{"compound": "Cu(111) (clean surface)", "system": "reaction Hf(OiPr)4 → C12H27HfO4* + H* (by C-H scission; Hf(OiPr)4 = tetraisopropoxohafnium), slab cell with a surface area of 1.48 nm²", "method": "rev-vdW-DF2//r²SCAN+rVV10", "remark": "not checked against measurements", "energy of the adsorbed products relative to the separated reactants [eV]": -0.68}
{"compound": "beta-trisilicon tetranitride", "space_group": "P63/m", "system": "O_i-O_i complex, minimum-energy configuration at every charge state", "method": "HSE", "remark": "not checked against measurements", "change in defect formation energy at -1.5% volumetric strain under hydrostatic deformation, charge state 0 [meV]": 302, "change in defect formation energy at +1.5% volumetric strain under hydrostatic deformation, charge state 0 [meV]": -309, "change in defect formation energy at -2% biaxial strain in the (001) plane for charge state 0 [meV]": 500, "change in defect formation energy at +2% biaxial strain in the (001) plane for charge state 0 [meV]": -592, "formation energy at -1% strain under [100] uniaxial stress relative to the unstrained crystal, charge state 0, energetically most favourable orientation [meV]": 12, "formation energy at +1% strain under [100] uniaxial stress relative to the unstrained crystal, charge state 0, energetically most favourable orientation [meV]": -115}
{"compound": "interstitial Ba in amorphous SiO2", "system": "net charge 0, mean of per-cell minimum-energy sites", "method": "r²SCAN+rVV10 on r²SCAN geometries", "remark": "not checked against measurements; a learned potential made the glass", "solution energy referenced to bulk Ba [eV]": -1.16, "formation energy with μ_Ba set to the energy of an isolated Ba atom [eV]": -3.36}
{"compound": "peroxide defect formed by hole self-trapping (charge state +2) in amorphous In-Ga-Zn-O (In:Ga:Zn = 1:3:6)", "system": "within a few Å of a VBM O site, initial bond lengths: O–Ga 1.86 Å, O–Zn 1.92 Å, O–In 2.11 Å", "method": "HSE06 (relaxed in HSE06)", "remark": "a learned potential made the glass; not checked against measurements, and a related check on crystals missed; one site in one model; a lower form of another sort isn't counted", "effective electron correlation energy (U) [eV]": -0.26}
{"compound": "tungsten silicide", "space_group": "I4/mmm", "system": "C11b, uniaxial tension along [100] superimposed on a constant 4 GPa hydrostatic pressure, remaining stresses relaxed, stress and strain zeroed at the hydrostatic state", "method": "GGA-PBEsol", "remark": "not checked against measurements; in r2SCAN an instability sets in before the peak", "ideal tensile strength (first maximum of the true stress) [GPa]": 38.0, "engineering tensile strain at peak stress [%]": 14.2}
{"compound": "conversion of the ring substituent C(CH2)(CH3) to C(CH)(CH3) in adsorbed cyclo[C(C(CH2)(CH3))CHCHC(CH3)(O)CHCH] by O*, with formation of OH*, on Ru(10-11)", "method": "harmonic transition-state theory on RPBE//rev-vdW-DF2", "log10 of the site-normalized forward rate constant in s⁻¹ at unit coverages, 200 °C": -2.3, "log10 of the site-normalized forward rate constant in s⁻¹ at unit coverages, 300 °C": 0.5, "log10 of the site-normalized forward rate constant in s⁻¹ at unit coverages, 400 °C": 2.4, "log10 of the reverse rate coefficient in s⁻¹ per surface site at 300 °C, for unit coverages of the reacting species": 5.0}
{"compound": "reactant complex of the gas-phase oxidative addition Ir(acac) + NH3 → IrH(acac)(NH2)", "system": "singlet; acac: acetylacetonate", "method": "r²SCAN-D4//ωB97X-D3(BJ)", "remark": "not checked against measurements", "enthalpy change from the free reactants at 298 K [kJ mol⁻¹]": -169.6}
{"compound": "amorphous SiO2 with 4.1 OH per nm²", "system": "reaction O-H* + Hf(NO3)4 → O-Hf(NO3)3* + HNO3 at a full inhibitor layer of bis(dimethylamino)dimethylsilane (bound by SiMe2(NMe2)2 + H* → SiC4H12N* + C2H7N; 2.1 per nm²), less one molecule per cell,, 1.45 nm² cell, gas at 10 Pa", "method": "transition-state theory on r²SCAN+rVV10", "remark": "not checked against measurements; one patch of a glass that a learned potential made; the reference layer relaxed to a lower form; the slab has a lower form; with estimated vibrations", "log10 of net reaction events per site per second at 150 °C, disregarding competing reactions": 2.1, "log10 of net reaction events per site per second at 250 °C, disregarding competing reactions": 2.1, "log10 of net reaction events per site per second at 350 °C, disregarding competing reactions": 1.8}
{"compound": "polar Pca2₁ phase of Hf0.5Zr0.5O2 with 12.5 cat.% Ga and 12.5 cat.% Nb", "system": "no applied stress, Hf12Zr12Ga4Nb4O64 quasirandom supercell (one configuration), homogeneous reversal via polar-spacer layer interchange", "method": "GGA-PBEsol", "remark": "the same calculation in r2SCAN+rVV10 missed its lab check; another path to the same state is lower; real films switch at far lower fields", "E_c,int from the path's maximum slope, forward direction [MV/cm]": 6.9, "theoretical intrinsic coercivity from the steepest slope of the polarization-reversal path, backward [MV/cm]": 6.1}
{"compound": "fourth intermediate in the aqueous cleavage of the Si-N bond of Si(CH3)(NH2)2-NHSiH3 (a cluster model of SiCN) by HF", "system": "3 further explicit waters, etchant at 1 mol/L, associative path; at this point: adduct", "method": "B3LYP-D4/C-PCM", "Si-N bond distance (bond to the leaving group) [Å]": 1.810}
{"compound": "the gas-phase dissociative electron attachment e⁻ + SnMe(NH2)2 → Sn(NH2)2 + CH3⁻", "method": "CCSD(T)//ωB97X-D3(BJ)", "remark": "not checked against measurements", "E_th (thermochemical, 0 K) [eV]": 0.76}
{"compound": "Co_5/TiN(111)-Ti (clean surface, Ti-terminated)", "system": "without surface reaction", "method": "GGA-PBEsol", "remark": "the same calculation in r2SCAN+rVV10 missed its lab check; the slab's magnetism may be an artefact", "energy of the heaped or upright form less the flat-lying form [eV]": 1.66}
{"compound": "the gas-phase dissociation HfCl2(OMe)⁻ → HfCl2 + OCH3⁻", "method": "ωB97M-V//ωB97X-D3(BJ)", "remark": "not checked against measurements", "fragmentation energy at 0 K [eV]": 4.56}
{"compound": "AlN(0001) slab in which three of every four top aluminum atoms carry NH2 and the fourth carries NH3", "system": "pyridine adsorbed, slab cell with a surface area of 1.00 nm²", "method": "HSE06-D3(BJ)//r²SCAN+rVV10", "remark": "not checked against measurements; the polar slab has an unscreened field", "energy of molecular adsorption, with negative values meaning bound [eV]": -0.52}
{"compound": "solid Al(NMe3)2Cl3", "system": "molecular crystal, space group Pnma, 4 formula units per primitive cell", "method": "rev-vdW-DF2", "mass density [g cm⁻³]": 1.393, "shortest cell axis length [Å]": 9.420, "second-longest unit-cell edge [Å]": 9.914, "max(a, b, c) [Å]": 12.845}
{"compound": "gaseous FeCpMe(CO)", "system": "name: carbonyl(cyclopentadienyl)(methyl)iron", "method": "ωB97M-V//ωB97X-D3(BJ)", "energy change on structural relaxation of the anion after vertical electron attachment [eV]": -0.17}
{"compound": "reaction Co(CO)3(NO)(g) + Si2H6(g) → CoSi2(s) + 3 CO(g) + 3 H2(g) + NO(g)", "method": "rev-vdW-DF2", "remark": "this method missed its lab check, putting depositions too far uphill", "reaction energy (electronic) [eV]": 1.96, "Gibbs free energy of reaction at 200 °C and 1 bar partial pressure of each gas [eV]": -1.21, "Gibbs free energy of reaction at 300 °C and 1 bar partial pressure of each gas [eV]": -1.81, "Gibbs free energy of reaction at 400 °C and 1 bar partial pressure of each gas [eV]": -2.40}
{"compound": "gas-phase dissociation iBu⁻ → Me2C=CH2 + H⁻", "system": "parent molecule: isobutyl radical", "method": "ωB97M-V//ωB97X-D3(BJ)", "remark": "not checked against measurements", "fragmentation energy at 0 K [eV]": 0.56}
{"compound": "amorphous In-Ga-Zn oxide (In:Ga:Zn = 1:3:2)", "system": "O atom (bonded to 2 Ga and 1 Zn at 1.85 to 2.00 Å), defect-free, quenched sample 7", "method": "r²SCAN", "remark": "such values missed their lab check; a learned potential made the glass", "¹⁷O quadrupolar coupling constant C_Q [MHz]": 6.06, "η (EFG)": 0.48}
{"compound": "Al", "space_group": "Fm-3m", "system": "Ta on Al's site at the intrinsic stacking fault on (111), relative to its site in the bulk", "method": "r²SCAN (VASP)", "remark": "not checked against measurements; the reference site may not be converged", "site energy ΔE in a hexagonal (ABA) stacking environment, 1.2 Å from the central plane of the planar defect [eV]": -0.114, "site energy at 3.5 Å from the fault center (cubic stacking) [eV]": -0.029, "site energy at 5.8 Å from the fault center (cubic stacking) [eV]": -0.009, "site energy at 10.4 Å from the fault center (cubic stacking) [eV]": -0.066}
{"compound": "low-density amorphous InGaZnO4 (5.53 g/cm³)", "system": "O atom (bonded to 2 In, 1 Ga and 1 Zn; to 3 In without the defect; 3.66 Å from the defect) at interstitial H (charge -1; as a hydroxyl; nearest metals Ga at 2.3 Å, Zn at 2.6 Å, In at 2.8 Å, In at 2.8 Å and Zn at 2.9 Å)", "method": "LAK on r²SCAN geometries", "remark": "such values missed their lab check; a learned potential made the glass; it may ionize in a larger cell; metals trap two of the electrons, and in HSE06 such forms are almost never as stable as charge +1; includes a lasting rearrangement of the glass; the sign means little, as η is near 1", "¹⁷O quadrupolar coupling constant C_Q [MHz]": 1.56}
{"compound": "OH-covered monoclinic HfO2(-111) (2.3 terminal OH nm⁻², 2.3 bridging OH nm⁻²)", "system": "band of the antisymmetric C-H stretch of CH3 bonded to Si (mixed with the antisymmetric C-H stretch of CH3 bonded to N; 5 modes per cell) at the reacting site after the step O-H* + SiMe2(NMe2)2 → O-SiMe2(NMe2)* + HNMe2, A_cell = 1.3 nm²", "method": "GGA-PBEsol", "remark": "not checked against measurements; the product may have lower forms; rough, from few k-points", "I_IR per cell (in-plane, x + y) [km/mol]": 31}
{"compound": "dissociation of MnF2 into MnF and F in the gas phase", "method": "B2GP-PLYP-D3(BJ)//ωB97X-D3(BJ)", "remark": "not checked against measurements", "bond dissociation energy at 0 K [eV]": 5.53}
{"compound": "corundum (aluminum(III) oxide)", "system": "P_O defect, total magnetic moment 0 μB for q = +1 and 1 μB for q = 0", "method": "HISS", "remark": "a lower electronic state was found; such values missed their lab check", "energy released on relaxing charge state +1 from the equilibrium geometry of charge state 0 to its own [eV]": 2.13, "energy released on relaxing charge state 0 from the equilibrium geometry of charge state +1 to its own [eV]": 3.45}